crystal	space group	case	functional	remark	result
decomposition of surface-bound Si2 to 2 surface-bound silicon atoms on the Rh(211) facet	-	-	optB88-vdW//rev-vdW-DF2	the same calculation in rev-vdW-DF2 missed its lab check; an adsorbate's atoms are at most weakly bonded to each other; the barrier may be too low, as DFT didn't follow the whole path	Ea from the adsorbed reactant 0.46 eV
bare W(110)	-	reaction WCl5 → WCl5* (between the inhibitors) at a full inhibitor layer of butanethiol (bound by BuSH → C4H9* + S* + ½ H2; 2.7 per nm²), 1.48 nm² cell	optB88-vdW//r²SCAN+rVV10	not checked against measurements; the inhibitors move aside, over an unknown barrier	reaction energy to the adsorbed products, relative to the separated reactants -2.24 eV
pristine (100) surface of TiN	-	inhibitor layer of butyltrihydroxysilane (bound by Si(nBu)(OH)3 → SiC4H11O3* + ½ H2), 1.78 nm² periodic slab model	rev-vdW-DF2//r²SCAN+rVV10	r2SCAN+rVV10 missed its lab check on layers' densities and losses; its electronic state is in doubt	saturation packing density, limited by available sites or by a loss of over 1.6 eV in energy gain relative to the first molecule 5.6 molecules per nm²
normal-density amorphous SiO2 generated by bond switching	-	one CO2 molecule, one amorphous cell, at its Si7O7 ring bottleneck, nearest atom 2.42 Å from the center in the gas-free matrix, minimum penetrant–matrix distance C–O 2.55 Å	transition-state theory on r²SCAN+rVV10	not checked against measurements; the glass is a bond-switching model; may hold only below about 10^4 Pa; uncertain by an order of magnitude or more; a real film may be far more permeable	log10 permeability coefficient (mol m⁻¹ s⁻¹ Pa⁻¹) for that cell at 25 °C, dilute gas -26.3
interstitial Cl in amorphous InGaZnO4	-	charge -1, as a chloride ion, with Cl bonded to In at 2.64 Å, Zn at 2.64 Å	r2SCAN	a learned potential made the glass	highest harmonic vibrational frequency of the defect atoms (host fixed) 206 cm^-1; net Bader charge of that chlorine atom -0.68 e
P42/nmc tetragonal HfO2, Mg on 3.12% of cation sites, compensating O vacancies on 1.56% of O sites	-	in-plane cell vectors of the polar phase's (001) plane scaled by -1% biaxial strain, own orientation of lowest energy, one special quasi-random Hf31MgO63 cell	LDA	the same calculation in r2SCAN+rVV10 missed its lab check; the tetragonal cell is distorted, and is tetragonal only on average	energy referenced to the polar Pca21 film 46.4 meV per formula unit
the gas-phase reaction P(NEt2)3 + NH3 → P(NH2)(NEt2)2 + HNEt2	-	-	PBE0-D3(BJ)	-	transition-state imaginary wavenumber (magnitude) 111 cm^-1; N-H distance of the breaking bond at the TS 2.185 Å; P-N distance of the breaking bond at the TS 2.256 Å; transition-state N-H bond length (bond being formed) 1.013 Å; transition-state P-N bond length (bond being formed) 1.843 Å
amorphous indium gallium zinc oxide with an atomic ratio of In:Ga:Zn = 2:1:1	-	Zn atom (bonded to 5 O at 1.88 to 2.27 Å), defect-free quenched configuration #5	r²SCAN with semicore states	such values missed their lab check; a learned potential made the glass	⁶⁷Zn C_Q -24.8 MHz
single Cu adatom on Cl-terminated Si(111) (one Cl per surface Si atom)	-	-	HSE06//r²SCAN+rVV10	the same calculation in r2SCAN+rVV10 missed its lab check on barriers; the program warned about an electronic state; may depend on the cell and k-mesh	activation energy for adatom hopping along the easiest direction 0.154 eV
epitaxial Mo film lattice-matched in plane to the bare TiN(100) substrate	-	3 ML	r²SCAN+rVV10	-	WF 4.13 eV; shortest distance between the first layer and substrate N atoms 2.08 Å; average Bader charge of the first-layer atoms 0.06 e; abs(μ_spin) per atom (Hirshfeld, top layer) 0.60 Bohr magnetons; d-band center of the top layer relative to the Fermi level -0.14 eV
0.25 ML O(hcp)/Ru(0001)-(2×2)	-	surface Ru atom (bonded to O and 9 Ru, and to 2 C of the adsorbate; 0.9 Å below the adsorbate-free surface's top heavy atom; one of 3 alike) beside intact adsorbed benzene, adsorption density 0.99 nm⁻²	r²SCAN on r²SCAN+rVV10 geometries	-	ground-state Bader charge of Ru 0.28 e; Bader charge on core-ionised Ru, counting the hole's positive charge -0.03 e
gallium silicate model compound Si(OH)3-OGa(OH)2(H2O) undergoing H3PO4-facilitated Si–O hydrolysis in water	-	extra explicit waters: 3, etchant: 1 M, mechanism: associative	r²SCAN-D4/SMD//B3LYP-D4	this method missed its lab check; the change with temperature is unreliable; the metal has fewer neighbors than in many solids, so may react far more easily than its film; the metal may hold too few waters; forms with a further bridge, which can be much lower, were left out	per-bond log10 TST rate (rate in s⁻¹) for 1 M etchant at T = 80 °C 1.4; per-bond log10 TST rate (rate in s⁻¹) for 1 M etchant at T = 160 °C 3.5
amorphous indium gallium zinc oxide with an atomic ratio of In:Ga:Zn = 2:1:2	-	In atom (with a share of the trapped electrons; neighbours O at 2.13, 2.13, 2.27, 2.48 and 2.59 Å; nearest metal Zn at 2.86 Å; 4.5 Å from the defect) at interstitial H (charge -1; as a hydroxyl; nearest metals Zn at 2.4 Å, Ga at 2.5 Å, Ga at 2.6 Å, In at 2.8 Å and Ga at 2.8 Å)	r²SCAN ΔSCF	not checked against measurements; a learned potential made the glass; the structure isn't a minimum in HSE06; it may ionize in a larger cell; metals trap two of the electrons, and in HSE06 such forms are almost never as stable as charge +1; includes a lasting rearrangement of the glass; without the cell's charged background, about 0.2 eV higher per unit of positive charge	In 3d BE shift vs. mean In BE of the defect-free film -0.52 eV
Ir(111) with 3.9 F per nm² on its terrace	-	etch step *IrF3 + *F → IrF4(g) (the Ir is an adatom, and takes F from the terrace), 1.02 nm² cell	rev-vdW-DF2//r²SCAN+rVV10	not checked against measurements	energy of reaction to the adsorbed products, desorption energy not included 0.54 eV; energy change to the adsorbed product in its lowest-energy binding mode found 0.46 eV
amorphous Al2O3 with 7.2 OH per nm²	-	reaction O-H* + Ru(cymene)(chd) → O-Ru(cymene)(chd·H)* (Ru(cymene)(chd) = (1,3-cyclohexadiene)(p-cymene)ruthenium), 1.11 nm² cell	optB88-vdW//r²SCAN+rVV10	r2SCAN+rVV10 missed its lab check on barriers; a lower path may exist; crowded by its periodic images; one patch of a glass that a learned potential made; the saddle may be that of another motion; the slab has a lower form	TS energy relative to separated reactants -0.57 eV
aqueous cleavage of the Ge-F bond of [GeF5-F]²⁻ by water	-	3 further explicit waters, in pure water, dissociative path	ωB97M-V/C-PCM//B3LYP-D4	this method missed its lab check; the change with temperature is unreliable; continuum solvation is poor at so high a charge	log10(k_Eyring/s⁻¹) per bond at 80 °C in pure water -3.1; log10(k_Eyring/s⁻¹) per bond at 160 °C in pure water -1.5
tetragonal (P42/nmc) ZrO2 with Ti on 6.25% of the cation sites	-	clamped to the polar phase's (001) plane at -2% biaxial strain, in its own lowest orientation, one quasi-random Zr30Ti2O64 cell	PBEsol	not checked against measurements	smallest of the three pseudocubic lattice parameters 4.929 Å; intermediate pseudo-cubic cell parameter 5.144 Å; max(apc, bpc, cpc) 5.225 Å
substitutional Cl at the O site in a-InGaZnO with In:Ga:Zn = 2:3:1	-	original O-site coordination: 1 Ga + 2 In at 1.83, 2.01 and 2.33 Å, respectively	r2SCAN	a learned potential made the glass; not checked against measurements; one site in one model	reaction energy for filling the oxygen vacancy with ½Cl2 (charge state 0 → +1, Fermi level at the CBM, negative if favorable) -0.77 eV; reaction energy for filling the oxygen vacancy with ½Cl2 (charge state +2 → +1, Fermi level at the CBM, negative if favorable) -2.23 eV
dissociation of adsorbed Ru(C2H4)F4 into adsorbed RuF4 and C2H4 on the Al-terminated RuAl(100) surface	-	-	r²SCAN+rVV10//rev-vdW-DF2	this method puts whole depositions too far uphill	reaction energy at infinite separation of the adsorbed species 0.56 eV
gas-phase oxidative addition Ru(dmbd)(CO)2 + H2 → RuH2(dmbd)(CO)2	-	dmbd: 2,3-dimethylbutadiene	transition-state theory with Eckart tunneling on ωB97M-V//ωB97X-D3(BJ)	this method missed its lab check on rates; in ωB97M-V at 300 °C it's limited by collisions, so only an upper bound; a lower saddle may exist; overstated, as the saddle lies below the reactants; may be far slower at low pressure	log10 of the bimolecular rate constant in cm³/(molecule·s) at 100 °C (high-pressure limit) -8.8; log10 of the bimolecular rate constant in cm³/(molecule·s) at 200 °C (high-pressure limit) -8.8; log10 of the bimolecular rate constant in cm³/(molecule·s) at 300 °C (high-pressure limit) -8.9; log10 of the bimolecular rate constant in cm³/(molecule·s) at 400 °C (high-pressure limit) -9.1
amorphous HfO2 with 6.7 OH/nm²	-	reaction CH3O3S* + H2O → MeSO3H + OH* at a full inhibitor layer of methanesulfonic acid (bound by MeSO3H + OH* → CH3SO3* + H2O; 4.2 per nm²), 1.19 nm² surface unit cell, gas-phase pressure of 10 Pa	transition-state theory on r²SCAN+rVV10	this method missed its lab check on layers' densities and losses; a higher saddle may lie on the way; an upper limit; one patch of a glass that a learned potential made; the loss may only thin the layer	log10 of the net rate per site in s⁻¹ at 150 °C, for this reaction in the absence of competing ones -18.2; log10 of the net rate per site in s⁻¹ at 250 °C, for this reaction in the absence of competing ones -14.5; log10 of the net rate per site in s⁻¹ at 350 °C, for this reaction in the absence of competing ones -12.0; log10 of the net rate per site in s⁻¹ at 450 °C, for this reaction in the absence of competing ones -10.2
amorphous indium gallium zinc oxide with an atomic ratio of In:Ga:Zn = 1:3:2	-	In atom (bonded to 5 O; 2.66 Å from the defect) at interstitial H (charge +1; as a hydroxyl; nearest metals Zn at 2.4 Å, Zn at 2.5 Å, Ga at 2.6 Å, Zn at 2.7 Å and In at 2.7 Å)	HSE06 on r²SCAN geometries	such values missed their lab check, which had only other elements; a learned potential made the glass	quadrupole coupling constant C_Q of ¹¹⁵In -285 MHz
B substituting for Si at the coincidence interface of C54 TiSi2(001) with Si-terminated 3C-SiC(111)	-	one solute atom in 0.59 nm², cells matched 3:7 at the surfaces, in-plane twist 10.7°, SiC strains 1.6% and 1%, abc setting ordered shortest to longest	RPBE	not checked against measurements; an idealized interface, with no sites tried inside the SiC	lowest segregation energy, referenced to a substitutional site in bulk TiSi2 (negative values favour segregation) -0.93 eV
Σ41 (338)[1-10] symmetric tilt grain boundary in bcc Nb	-	-	PBEsol	the same calculation in r2SCAN missed its lab check; may depend on the cell's size	specific grain boundary energy 1.031 J/m2
amorphous HfAl2O5	-	reaction Hf-O + H2O → Hf-OH + H-O of one molecule with one Hf-O bond, at one 2.23 Å bond picked as typical, with the attacked Hf bonded to 5 O, and the leaving O to 1 Al and 2 Hf at angles of 100° and 140° to the bond	r²SCAN+rVV10	this method missed its lab check on reaction energies; a learned potential made the glass; other bonds change too; the search is unsure in glasses with a metal; the molecule falls apart with no barrier	free energy change of the reaction at 25 °C with every gaseous species at 1 bar 0.75 eV; free energy change of the reaction at 400 °C with every gaseous species at 1 bar 1.43 eV; free energy change of the reaction at 900 °C with every gaseous species at 1 bar 2.30 eV
Mo adatom on Si-terminated A15 Mo3Si(110)	-	ideal bulk truncation, energetically most favorable termination	RPBE	the same calculation in r2SCAN missed its lab check on pure metals' adatoms; uses lower magnetic states in which it wasn't relaxed	Em (∥ [001]) 0.61 eV; diffusion activation energy parallel to [001], including the defect formation energy, for the stoichiometric crystal at 300 °C 1.78 eV
beta-IrSn4	-	r2SCAN-optimized geometry	HSE06 + Boltzmann transport with a constant mean free path	the same calculation in r2SCAN missed its lab check	ordinary Hall coefficient R0 at 295 K in a weak field parallel to a (negative for electron-like carriers) 2.36 ×10⁻¹⁰ m³/C; initial slope dρ_H/dB of the ordinary Hall resistivity at 295 K for B ∥ c (negative if electron-like) 1.50 ×10⁻¹⁰ m³/C; ordinary ⟨RH⟩ (295 K, B → 0, orientation average) 2.07 ×10⁻¹⁰ m³/C
4H-silicon carbide	P6_3mc	rhodium incorporated on the silicon sublattice, 4H phase, 1×10²⁰ cm⁻³ defects on Si h sites, charge state +1, without free-carrier scattering, orientationally averaged	HSE06 (partly with r²SCAN force constants) + T-matrix and Boltzmann transport	the same calculation in r2SCAN missed its lab check on dopants that give free carriers; the defect's scattering is probably a little low; from a small supercell, whose images affect the defect strongly	lattice thermal conductivity at room temperature with defect scattering from force-constant changes only 334 W m⁻¹ K⁻¹
O vacancy with added N near the amorphous SiO2/amorphous InGaZnO4 interface (model 2)	-	0.5 Å into the a-InGaZnO4 from interface 1	HSE06	one site in one model; this method missed its lab check	isotropic 14N hyperfine splitting constant of the atom bearing the most spin density, in the +2 charge state 37.1 MHz
hydroxylated β-Ga2O3(010) surface with 5.8 terminal and 5.8 bridging OH groups per nm²	-	surface O atom (bonded to H and Ga, and to Hf of the adsorbate; 0.3 Å below the adsorbate-free surface's top heavy atom; one of 2 alike) beside the adsorbed product of the step O-H* + Hf(NEtMe)4 → O-Hf(NEtMe)3* + HNEtMe, adsorption density 0.73 nm⁻²	PBEsol ΔSCF on r²SCAN+rVV10 geometries	its lab check passed, but had no case like this; the product may have lower forms	O 1s BE (vs. E_vac of the adsorbate-free surface, one-point calibration to experiment) 536.65 eV; O 1s core-level shift with respect to the substrate line 0.88 eV
N-adatom 2×2 surface of GaN(0001), covered with H	-	reaction GaCl(g) → GaCl* (adsorption of a growth species), 1.05 nm² simulation cell	rev-vdW-DF2//r²SCAN+rVV10	not checked against measurements; a bond of the slab itself opens	ΔE_ads (negative when energetically favorable) -1.29 eV
transition state in the aqueous oxidation of the Ge-H bond of GeH2(SiH3)-H (a cluster model of SiGe) by HO2⁻	-	3 further explicit waters, etchant at 1 mol/L, one-step oxidation; at this point: Ge-O forms, H-O forms, Ge-H breaks and O-O breaks	B3LYP-D4/C-PCM	-	distance between the central Ge and the leaving H 1.663 Å; imag. freq. (abs. value) 785 cm^-1; forming Ge–O bond distance 2.760 Å; ∠(forming bond, bond to LG) 18 degrees